Simulation summary

Formula & Symmetry & System & Method & Remark & Result \\
\hline
L10 CoNi & P4/mmm & interstitial H & r²SCAN & - & binding energy E_b of one inserted H atom -0.23 eV; partial atomic volume of a single added H atom 2.5 Å^3; change in total magnetization of the cell upon insertion of one H atom -0.18 Bohr magnetons; drop in the cell's total magnetization with one H atom added 0.18 Bohr magnetons \\
TaTiC2 & P4/mmm, tetragonal & H at an interstitial site (H_i) & r²SCAN & - & binding energy E_b of one inserted H atom -1.48 eV; partial atomic volume of a single added H atom 2.9 Å^3; change in total magnetization of the cell upon insertion of one H atom 0.00 Bohr magnetons \\
CuPt2Pd4Co & P4/mmm, tetragonal & H at an interstitial site (H_i) & r²SCAN & - & binding energy E_b of one inserted H atom 0.08 eV; partial atomic volume of a single added H atom 2.3 Å^3; change in total magnetization of the cell upon insertion of one H atom -0.62 Bohr magnetons; drop in the cell's total magnetization with one H atom added 0.62 Bohr magnetons \\
RhNi2Si6 & Immm, orthorhombic & H at an interstitial site (H_i) & r²SCAN & - & binding energy E_b of one inserted H atom -1.58 eV; partial atomic volume of a single added H atom 3.4 Å^3; change in total magnetization of the cell upon insertion of one H atom 0.00 Bohr magnetons \\
YCaSbTe & P4/mmm, tetragonal & H at an interstitial site (H_i) & r²SCAN & - & binding energy E_b of one inserted H atom -1.13 eV; partial atomic volume of a single added H atom -0.3 Å^3; change in total magnetization of the cell upon insertion of one H atom 0.00 Bohr magnetons \\
zinc blende BP & - & H at an interstitial site (H_i) & r2SCAN+rVV10 & may include the filling of a band & binding energy E_b of one inserted H atom -2.52 eV \\
Ti2ZrN3 & Fddd, orthorhombic & H at an interstitial site (H_i) & r²SCAN & - & binding energy E_b of one inserted H atom -1.90 eV; partial atomic volume of a single added H atom 2.8 Å^3; change in total magnetization of the cell upon insertion of one H atom 0.00 Bohr magnetons \\
Nb2Sc6C7 & Fm-3m, cubic & H at an interstitial site (H_i) & r²SCAN & - & binding energy E_b of one inserted H atom 1.53 eV; partial atomic volume of a single added H atom -0.7 Å^3; change in total magnetization of the cell upon insertion of one H atom -1.06 Bohr magnetons \\
Sn3PtIr2 & P63/mcm, hexagonal & H at an interstitial site (H_i) & r²SCAN & - & binding energy E_b of one inserted H atom -0.50 eV; partial atomic volume of a single added H atom 4.0 Å^3; change in total magnetization of the cell upon insertion of one H atom 0.00 Bohr magnetons \\
MoHf4MgN6 & C2/m, monoclinic & H at an interstitial site (H_i) & r²SCAN & - & binding energy E_b of one inserted H atom -1.70 eV; partial atomic volume of a single added H atom 3.8 Å^3; change in total magnetization of the cell upon insertion of one H atom 0.00 Bohr magnetons \\
HfTaN2 & P63/mmc & interstitial H & r²SCAN & - & binding energy E_b of one inserted H atom -1.33 eV; partial atomic volume of a single added H atom 3.8 Å^3; change in total magnetization of the cell upon insertion of one H atom 0.00 Bohr magnetons \\
Ti35ZrN42 & P1, triclinic & H at an interstitial site (H_i) & r²SCAN & - & binding energy E_b of one inserted H atom 1.26 eV; partial atomic volume of a single added H atom -0.9 Å^3; change in total magnetization of the cell upon insertion of one H atom 0.00 Bohr magnetons \\
pyrite-type NiP2 & - & H at an interstitial site (H_i) & r²SCAN & - & binding energy E_b of one inserted H atom -0.99 eV; partial atomic volume of a single added H atom 6.1 Å^3; change in total magnetization of the cell upon insertion of one H atom 0.00 Bohr magnetons \\
KAu4In6 & P-6m2 & interstitial H & r²SCAN & in a cell of 22 atoms & binding energy E_b of one inserted H atom -0.57 eV; partial atomic volume of a single added H atom 7.1 Å^3 \\
In3Au2Na & Cmcm, orthorhombic & H at an interstitial site (H_i) & r²SCAN & - & binding energy E_b of one inserted H atom -0.46 eV; partial atomic volume of a single added H atom 6.6 Å^3; change in total magnetization of the cell upon insertion of one H atom 0.00 Bohr magnetons \\
In4NiLa & Cmcm, orthorhombic & H at an interstitial site (H_i) & r²SCAN & - & binding energy E_b of one inserted H atom -0.14 eV; partial atomic volume of a single added H atom 3.3 Å^3; change in total magnetization of the cell upon insertion of one H atom 0.00 Bohr magnetons \\
Co5Nb & P4/mmm, tetragonal & H at an interstitial site (H_i) & r²SCAN & - & binding energy E_b of one inserted H atom 0.08 eV; partial atomic volume of a single added H atom 0.3 Å^3; change in total magnetization of the cell upon insertion of one H atom -0.81 Bohr magnetons; drop in the cell's total magnetization with one H atom added 0.81 Bohr magnetons \\
Pt7Ni4 & P-1, triclinic & H at an interstitial site (H_i) & r²SCAN & - & binding energy E_b of one inserted H atom -0.38 eV; partial atomic volume of a single added H atom 2.9 Å^3; change in total magnetization of the cell upon insertion of one H atom -0.66 Bohr magnetons; drop in the cell's total magnetization with one H atom added 0.66 Bohr magnetons \\
SnGa2BeAs4 & Pmn21, orthorhombic & H at an interstitial site (H_i) & r²SCAN & - & binding energy E_b of one inserted H atom -1.57 eV; partial atomic volume of a single added H atom 6.6 Å^3; change in total magnetization of the cell upon insertion of one H atom 1 Bohr magnetons \\
SnIn3Cu4Zr4 & P-43m, cubic & H at an interstitial site (H_i) & r²SCAN & - & binding energy E_b of one inserted H atom -0.54 eV; partial atomic volume of a single added H atom 1.8 Å^3; change in total magnetization of the cell upon insertion of one H atom 0.00 Bohr magnetons \\
Al32Au15Ir & Im-3m, cubic & H at an interstitial site (H_i) & r²SCAN & - & binding energy E_b of one inserted H atom -0.24 eV; partial atomic volume of a single added H atom 2.1 Å^3; change in total magnetization of the cell upon insertion of one H atom 0.00 Bohr magnetons \\
PdNiEr3 & R3, rhombohedral & H at an interstitial site (H_i) & r²SCAN & 4f moments left out & binding energy E_b of one inserted H atom 1.05 eV; partial atomic volume of a single added H atom 0.5 Å^3; change in total magnetization of the cell upon insertion of one H atom 0.00 Bohr magnetons \\
BeCo & Pm-3m, cubic & H at an interstitial site (H_i) & r²SCAN & - & binding energy E_b of one inserted H atom -0.17 eV; partial atomic volume of a single added H atom 4.1 Å^3; change in total magnetization of the cell upon insertion of one H atom -0.87 Bohr magnetons \\
ZnCu4Zr & F-43m, cubic & H at an interstitial site (H_i) & r²SCAN & - & binding energy E_b of one inserted H atom -0.47 eV; partial atomic volume of a single added H atom 3.0 Å^3; change in total magnetization of the cell upon insertion of one H atom 0.00 Bohr magnetons \\
ScMg3 & I-43m & interstitial H & r²SCAN & in a cell of 16 atoms & binding energy E_b of one inserted H atom 1.10 eV; partial atomic volume of a single added H atom 1.2 Å^3 \\
Ta4TiC5 & I4/m, tetragonal & H at an interstitial site (H_i) & r²SCAN & - & binding energy E_b of one inserted H atom -1.82 eV; partial atomic volume of a single added H atom 3.3 Å^3; change in total magnetization of the cell upon insertion of one H atom 0.00 Bohr magnetons \\
W2TiB4 & Pmma, orthorhombic & H at an interstitial site (H_i) & r²SCAN & - & binding energy E_b of one inserted H atom -1.60 eV; partial atomic volume of a single added H atom 1.9 Å^3; change in total magnetization of the cell upon insertion of one H atom 0.00 Bohr magnetons \\
orthorhombic SnMgN2 & - & H at an interstitial site (H_i) & r²SCAN & - & binding energy E_b of one inserted H atom -1.55 eV; partial atomic volume of a single added H atom 12.5 Å^3; change in total magnetization of the cell upon insertion of one H atom 0.00 Bohr magnetons \\
Mo2TaHfC4 & Pnnm, orthorhombic & H at an interstitial site (H_i) & r²SCAN & - & binding energy E_b of one inserted H atom -2.00 eV; partial atomic volume of a single added H atom 2.6 Å^3; change in total magnetization of the cell upon insertion of one H atom 0.00 Bohr magnetons \\
Zr21Mg6C26 & Fm-3m, cubic & H at an interstitial site (H_i) & r²SCAN & - & binding energy E_b of one inserted H atom 0.44 eV; partial atomic volume of a single added H atom 2.6 Å^3; change in total magnetization of the cell upon insertion of one H atom 0.00 Bohr magnetons \\
NbTa2C3 & I4/mmm, tetragonal & H at an interstitial site (H_i) & r²SCAN & - & binding energy E_b of one inserted H atom -2.00 eV; partial atomic volume of a single added H atom 3.3 Å^3; change in total magnetization of the cell upon insertion of one H atom 0.00 Bohr magnetons \\
Mg12Nd & I4/mmm, tetragonal & H at an interstitial site (H_i) & r²SCAN & 4f moments left out & binding energy E_b of one inserted H atom 0.06 eV; partial atomic volume of a single added H atom 1.4 Å^3; change in total magnetization of the cell upon insertion of one H atom 0.00 Bohr magnetons \\